Computed values

BaLaPt$_8$B$_2$ [P6/mmm] by r²SCAN => imaginary part of the interband dielectric function at 0.5 eV 50, imaginary part of the interband dielectric function at 0.75 eV 39, imaginary part of the interband dielectric function at 1 eV 37, imaginary part of the interband dielectric function at 1.25 eV 35, imaginary part of the interband dielectric function at 1.5 eV 24, imaginary part of the interband dielectric function at 2 eV 21
MgTiIr$_4$Zn$_2$ [P4/mmm] by r²SCAN => imaginary part of the interband dielectric function at 0.5 eV 43, imaginary part of the interband dielectric function at 0.75 eV 24, imaginary part of the interband dielectric function at 1 eV 17, imaginary part of the interband dielectric function at 1.25 eV 17, imaginary part of the interband dielectric function at 1.5 eV 20, imaginary part of the interband dielectric function at 2 eV 19
Ca$_5$Pd$_2$Ga [I4/mcm] by r²SCAN => imaginary part of the interband dielectric function at 0.5 eV 68, imaginary part of the interband dielectric function at 0.75 eV 44, imaginary part of the interband dielectric function at 1 eV 35, imaginary part of the interband dielectric function at 1.25 eV 32, imaginary part of the interband dielectric function at 1.5 eV 23, imaginary part of the interband dielectric function at 2 eV 11
LaCo$_2$GeB [I4mm] by r²SCAN => imaginary part of the interband dielectric function at 3 eV 14, imaginary part of the interband dielectric function at 5 eV 7.3